With CCSD(T)//ωB97X-D3(BJ), we obtain for the addition channel of the gas-phase OsO4 + HCl reaction leading to OsO3(OH)Cl (remark: not checked against measurements; its basis overbinds saddles with such heavy atoms, so the barrier is probably too low) an activation enthalpy at 298 K (from separated reactants, singlet path) of 89.8 kJ/mol. With harmonic transition-state theory on rev-vdW-DF2, we obtain for the surface reaction Ir(cyclo[CH2CH2CHCHCH2CHCHCH])(ads) → Ir(ads) + cyclo[CH2CH2CHCHCH2CHCHCH](ads) on IrAl(110) (Al/Ir termination) (remark: this method missed its lab check on barriers) a log10 of the forward rate constant in s⁻¹ (200 °C) of -12.9, a log10 of the forward rate constant in s⁻¹ (300 °C) of -8.2, a log10 of the forward rate constant in s⁻¹ (400 °C) of -5.0 and a log10 of the backward rate constant in s⁻¹ (300 °C, per site at unit coverages) of 2.5. With r²SCAN-D4//ωB97X-D3(BJ), we obtain for the gas-phase dissociative ionization e⁻ + La(SiH3)Cl2 → La(SiH3)Cl⁺ + Cl + 2 e⁻ (remark: not checked against measurements) a thermochemical threshold energy at 0 K of 11.04 eV. With r2SCAN meta-GGA, we obtain for a Zn atom (with a share of the trapped electrons; neighbours O at 1.94, 1.95 and 1.99 Å; nearest metal Zn at 2.58 Å; 2.07 Å from the defect) at an O vacancy (charge 0; the missing O was bonded to 4 Zn; nearest metals Zn at 1.5 Å, Zn at 1.7 Å, Zn at 2.0 Å, Zn at 2.1 Å and Zn at 2.8 Å) in amorphous Ga-Zn oxide (Ga:Zn = 1:5) (remark: not checked against measurements; a learned potential made the glass; with the core hole its sign may differ) an initial-state Zn 1s binding-energy shift (relative to its element's mean in the defect-free film) of 1.01 eV and an initial-state Zn 1s binding-energy shift (relative to the same atom without the defect) of 0.89 eV. With r2SCAN meta-GGA, we obtain for a pair made of B substituting for Si and C substituting for Si in beta-N4Si3 (lowest-energy configuration for each charge state) (remark: the supercell may bias an open shell's anisotropy; not checked against measurements) a slope of the formation energy with tensile biaxial strain in the (001) plane (charge 0) of 116 meV/%, a slope of the formation energy with tensile strain under uniaxial stress along [100] (charge 0, minimum over orientations) of -28 meV/% and a slope of the formation energy with tensile strain under uniaxial stress along [100] (charge 0, maximum over orientations) of 145 meV/%. Calculations on the reaction O-H* + MoOF4 → O-MoF4(OH)* on methylated amorphous SiO2 (a model of SiOCH), with 2.8 Si-CH3 and 1.4 OH per nm² (1.45 nm² cell) with r²SCAN+rVV10 (remark: an unconfirmed saddle; one patch of a glass that a learned potential made; the slab may have a lower form) yield a lower bound on the transition state's imaginary frequency of 1296 cm-1. With r²SCAN-D4//ωB97X-D3(BJ), we obtain for the gas-phase dissociative electron attachment e⁻ + HfCl2(NMe2)2 → HfCl2(NMe2)⁻ + NMe2 (remark: not checked against measurements) a thermochemical threshold energy at 0 K of 3.29 eV. Calculations on AlH3(N(CH3)3) adsorbed on Al/Ni-terminated NiAl(110) precovered with 6.4 Cl per nm² (in-plane cell area 0.94 nm²) with RPBE//rev-vdW-DF2 (remark: the same calculation in rev-vdW-DF2 missed its lab check on clean surfaces; the layer rearranges into a higher form than its reference, and a lower one may exist; the search may have missed a lower arrangement of the layer) yield an adsorption energy (negative if bound) of -1.46 eV and a change in adsorption energy from the clean surface (positive if weaker) of -0.41 eV. With r²SCAN+rVV10, we obtain for tetrakis(tert-butoxo)hafnium adsorbed on amorphous TiO2 film surface with an areal OH density of 4.1/nm² (A = 1.46 nm² per cell) (remark: crowded by its periodic images; one patch of a glass that a learned potential made) a shortest distance from the molecule's Hf to the surface's O of 2.13 Å, a shortest distance from the molecule's O to the surface's Ti of 2.00 Å, an elongation of the molecule's most stretched Hf-O bond on adsorption of 15 % and a net Bader charge of the adsorbed molecule of 0.15 e. With transition-state theory on HSE06-D3(BJ)//r²SCAN+rVV10, we obtain for the reaction SiMe2(nOct)(NMe2) → SiMe2(nOct)* + NMe2* (SiMe2(nOct)(NMe2) = (dimethylamino)dimethyl(octyl)silane) on amorphous Al2O3 film surface with an areal OH density of 7.2/nm² (supercell area 2.22 nm², p_gas = 10 Pa) (remark: r2SCAN+rVV10 missed its lab check on sticking probabilities; a lower path may exist; crowded by its periodic images; one patch of a glass that a learned potential made; the slab has a lower form; with estimated vibrations) a log10 of the rate constant of the reaction from the adsorbed state in s⁻¹ (250 °C) of -7.9. Calculations on SiO adsorbed on the Ru(10-11) surface with rev-vdW-DF2 (remark: this method missed its lab check on binding energies) yield a harmonic free energy of adsorption at 10 Pa (200 °C) of -2.24 eV, a harmonic free energy of adsorption at 10 Pa (300 °C) of -1.99 eV and a harmonic free energy of adsorption at 10 Pa (400 °C) of -1.74 eV. With r²SCAN on r²SCAN+rVV10 geometries, we obtain for an isolated slab with 8 metal-atom layers built from bulk P21/c HfO2 in the (011) orientation (after adsorption of 3 NH3 per 37 Å² on each of the two surfaces) (remark: not checked against measurements) a surface energy (mean of both faces, relative to the crystal and free NH3 at 0 K) of 0.34 J/m², an energy relative to the bulk monoclinic (P21/c) phase and free NH3 at 0 K of 97.8 meV per cation and an energy change from the bare film (per NH3 taken up, negative if favorable) of -1.098 eV.